Calculated properties

crystal  symmetry  case  theory  remark  result
low-density amorphous structure of InGaZnO4 at 4.75 grams per cubic centimetre  -  O atom (bonded to 3 Ga at 1.88 to 2.04 Å), defect-free, melt-quenched sample 7  DFT (r2SCAN)  such values missed their lab check; a learned potential made the glass  quadrupole coupling C_Q of ¹⁷O 5.71 MHz; field-gradient asymmetry η 0.16
non-crystalline SiO2 bearing 4.1 fluorine atoms per nm²  -  etch step (*O)2SiF2 + H(g) → (*O)SiHF2 + *O• (H• breaking the Si-O back bond, from the Si side), starting coordination of one Si at the site: 2 F at 1.56, 1.58 Å + 2 O at 1.60, 1.61 Å, scissile bond 1.60 Å, A_cell = 1.45 nm²  HSE06-D3(BJ)//r2SCAN+rVV10  one edge is a state of the slab's back; one patch of a glass that a learned potential made; one site of one small amorphous model; the surface is metastable, as it has a lower form  computed gap of the thin slab with its surface states (before the step) 7.63 eV; highest occupied level of the slab (before the step, relative to vacuum) -9.82 eV; lowest unoccupied level of the slab (before the step, relative to vacuum) -2.19 eV; computed gap of the thin slab with its surface states (at the transition state) 1.22 eV; computed gap of the thin slab with its surface states (with the products adsorbed) 3.51 eV
ruthenium metal  P6_3/mmc  Ge on Ru's site at the coherent twin boundary on (10-11)  DFT (r2SCAN)  not checked against measurements  segregation energy (on the tighter site in the fault plane, negative if bound) -0.652 eV
amorphous 3:1:2 indium-gallium-zinc oxide  -  O atom (bonded to 1 In and 2 Ga; 2.91 Å from the defect) at an O vacancy (charge +2; the missing O was bonded to 1 In, 1 Ga and 2 Zn; nearest metals Zn at 2.3 Å, In at 2.7 Å, Zn at 2.7 Å, Ga at 2.9 Å and Ga at 3.3 Å)  HSE06 on r2SCAN geometries  such values missed their lab check; a learned potential made the glass  quadrupole coupling C_Q of ¹⁷O 5.11 MHz
Si(100)-(2×1) with one OH and one H on each dimer, all OH on the same side of the dimer row  -  etch step (*Si)2(*SiH)Si(OH) + HBr(g) → (*Si)(*SiH)SiBr(OH) + *SiH (HBr breaking the Si-Si back bond), 1.18 nm² slab cell  rev-vdW-DF2//r2SCAN+rVV10  not checked against measurements  adsorption energy before reaction (negative if bound) -0.48 eV; reaction energy (from the separated reactants to the product) -0.56 eV
vacant Cu site on the (100) surface of C2/m-phase CuAl with mixed Al/Cu termination  -  β = 125° unit cell, ideal cut with the energetically most stable termination  DFT (r2SCAN)  this method missed its lab check on pure metals' adatoms; a lower path may exist; this ideal face wouldn't be stable in equilibrium  migration barrier (across [0-10]) 1.86 eV
cobalt monosilicide  P2_13  free-standing 1.21 nm diameter [100] nanowire, 48-atom Co24Si24 repeat unit  DFT (r2SCAN)  this method missed its lab check on elements' work functions; magnetic here, unlike the bulk, perhaps spuriously  work function 4.65 eV
aqueous-phase Si–O bond scission in the SiO2 cluster model Si(OSiH3)(OH)2-OSiH3 by CH3COOH  -  3 extra explicit H2O, [etchant] = 1 M, associative pathway  ωB97M-V/SMD//B3LYP-D4  this method missed its lab check  Gibbs energy barrier at 25 °C (largest rise from the reactants or any minimum reached first) 77.6 kJ/mol; log10 of the Eyring rate per bond in s⁻¹ (25 °C, 1 mol/L of etchant) -0.8; log10 of the second-order Eyring rate constant per bond in L mol⁻¹ s⁻¹ (25 °C, dilute limit) -0.8
Σ11 (332)[1-10] symmetric tilt grain boundary in CsCl-type RhAl  -  -  PBEsol + Landauer transport  the same calculation in r2SCAN missed its lab check on pure metals' clean boundaries  specific resistance 3.45 fΩ m²; mean electron reflection probability 59.8 %; Landauer conductance per area 0.1733 ×10¹⁵ S/m²
hydroxyl-terminated wurtzite ZnO(0001) with bridging OH at a surface density of 5.6 nm⁻²  -  O atom (in ClMoO2; bonded to Mo) of the adsorbed product of the step O-H* + MoO2Cl2 → O-MoO2Cl* + HCl, adsorbate coverage of 0.92 per nm²  r2SCAN on r2SCAN+rVV10 geometries  the slab has an unscreened polarization field; the product may have lower forms; less sure, as electrons probably drifted into a level that the hole pulls down  Bader charge of O (with the core hole, counting its charge) -0.51 e; adsorbate's gain of Bader electrons with the core hole (which overstates the charge transfer) 0.44
gas-phase dissociation Ti(vinyl)(OMe)3 → Ti(vinyl)(OMe)2 + OCH3  -  -  B2GP-PLYP-D3(BJ)//ωB97X-D3(BJ)  not checked against measurements  bond dissociation energy at 0 K 4.43 eV
the aqueous cleavage of the Si-F bond of SiH2(SiH3)-F (a cluster model of silicon after a halogen's etch) by acid hydrolysis with H3O⁺  -  3 further explicit waters, etchant at 1 mol/L, associative path  DLPNO-CCSD(T)/CBS//B3LYP-D4 plus ωB97M-V/SMD solvation  this method missed its lab check; probably too high, as the hydronium must stay beside the bond  Gibbs energy of the reactant complex relative to the separated reactants (25 °C) 39.4 kJ/mol; Gibbs energy of the intermediate relative to the separated reactants (adduct, 25 °C) 52.9 kJ/mol; Gibbs energy of the second transition state relative to the separated reactants (Si-F breaks and H transfer, 25 °C) 82.2 kJ/mol; Gibbs energy of the product complex relative to the separated reactants (25 °C) 75.7 kJ/mol
wurtzite AlN with 25% Ca and 25% Ge on the cation sublattice  -  cell and ions relaxed to zero stress, single Al24Ca12Ge12N48 SQS cell  DFT (LDA)  -  static permittivity perpendicular to c (at fixed strain) 10.56; static permittivity along c (at fixed strain) 11.82
Ga-site-doped GaAs (F-43m) with 3.4×10²⁰ Si atoms per cm³ (1.56% of that sublattice)  -  neutral dopants arranged periodically, fixed undoped r2SCAN cell, without spin-orbit interaction  DFT (r2SCAN)  the same calculation in HSE06 missed its lab check  computed change in the band gap on doping (between the host-like band edges) -0.034 eV
reaction Rh(acac)(cod)(g) + 11 O2(g) → Rh(s) + 11 CO2(g) + 2 CO(g) + 19/2 H2(g)  -  acac: acetylacetonate, cod: 1,5-cyclooctadiene  ωB97M-V with measured sublimation enthalpies  this method missed its lab check  reaction enthalpy at 298 K -43.23 eV
Al(hfac)Cl2 adsorbed on Al-terminated θ-CuAl2(001)  -  hfac: hexafluoroacetylacetonate  r2SCAN+rVV10//rev-vdW-DF2  the same calculation in rev-vdW-DF2 missed its lab check on binding energies  harmonic free energy of adsorption at 10 Pa (200 °C) -1.25 eV; harmonic free energy of adsorption at 10 Pa (300 °C) -0.94 eV; harmonic free energy of adsorption at 10 Pa (400 °C) -0.64 eV
AlMe3 adsorbed on fluorinated bixbyite Y2O3(111), with 9.3 F per nm²  -  coverage 0.52 per nm², intact  RPBE-D3//r2SCAN+rVV10  not checked against measurements; one of several forms of this termination  adsorption energy (against half a free Al2Me6 molecule) -1.23 eV
Se + Br system (two neutral atoms in free space)  -  lowest-energy electronic solution found, vs. two non-interacting atoms  scalar-relativistic CCSD(T)  not checked against measurements  interaction energy (2 Å apart) -1.402 eV; interaction energy (2.2 Å apart) -2.220 eV
hydrogenated amorphous silicon carbonitride (SiCN:H) with 39% H (modelled as Si36N22C28H54)  -  reaction Si-H + HBr → Si-Br + H2 of one molecule with one Si-H bond, at one 1.47 Å bond picked as typical, with the attacked Si bonded to 1 H and 3 N, and the leaving H to 1 Si  r2SCAN+rVV10  this method missed its lab check on reaction energies; the glass is a bond-switching model  free energy of reaction (each gas at 1 bar, with the by-product removed to the gas, 25 °C) -0.45 eV; free energy of reaction (each gas at 1 bar, with the by-product removed to the gas, 400 °C) -0.36 eV; free energy of reaction (each gas at 1 bar, with the by-product removed to the gas, 900 °C) -0.27 eV
CCCC adsorbate on Ir(211)  -  -  rev-vdW-DF2  -  shortest bond from adsorbate C to surface Ir 2.01 Å; longest C-C bond length within the adsorbate 1.49 Å
clean MgO(100)  -  Si atom (bonded to 3 H and N; one of 2 alike) of intact adsorbed trisilylamine, adsorbate coverage of 0.71 per nm²  HSE06 ΔSCF on r2SCAN+rVV10 geometries  its lab check passed, but had no case like this; at best metastable, as a reacted form is lower  core-level Si 2p3/2 binding energy (from the vacuum level of the adsorbate-free surface, calibrated to one measured line) 105.61 eV
CH* on Si/Ti-terminated Ti5Si3(0001)  -  slab cell with a surface area of 1.44 nm²  r2SCAN+rVV10//rev-vdW-DF2  not checked against measurements; at best metastable in rev-vdW-DF2; run without spin, with rev-vdW-DF2's change with spin added; the program warned about an electronic state  mean formation energy per adsorbate (10.4 per nm², against CH4(g) and H2(g)) 1.39 eV
wurtzite-type Al0.83Sc0.17N with gadolinium substituted on 12.5% of the cation sites  -  cell and ions relaxed to zero stress, single Al34Sc8Gd6N48 SQS cell  DFT (LDA)  -  longitudinal sound speed along c at open circuit 7.88 km/s
amorphous 1:3:2 indium-gallium-zinc oxide  -  Zn atom (bonded to 4 O; 3.62 Å from the defect) at an O vacancy holding one H (charge +1; as H on metal; the missing O was bonded to 1 In, 1 Ga and 2 Zn; nearest metals Ga at 1.8 Å, Zn at 1.9 Å, In at 2.4 Å, Zn at 2.6 Å and Ga at 3.6 Å)  LAK on r2SCAN geometries  such values missed their lab check; a learned potential made the glass  quadrupole coupling C_Q of ⁶⁷Zn 18.0 MHz